When Cr3Au5 [Cmmm] is calculated with PBEsol (remark: not the ground state), the density of states within about 0.4 eV of the Fermi level is 0.835 states/eV per atom, the spin polarisation near the Fermi level is 42.06 % and the largest spin moment on one atom is 3.684 μB. When Au2Ag2GaSn7 [Cm] (close pair) is calculated with rev-vdW-DF2, the density of states within about 0.4 eV of the Fermi level is 0.427 states/eV per atom. We ran r²SCAN on a neutral native Pd interstitial (Pd_i) in La2ZrPd9 [P4/mmm] (24-atom cell) and found that its density of states within about 0.4 eV of the Fermi level is 0.223 states/eV per atom. We ran r²SCAN on Hf substituting for Sc in MgSc2Al9 [P4/mmm] (1 in 8) and found that its density of states within about 0.4 eV of the Fermi level is 0.359 states/eV per atom.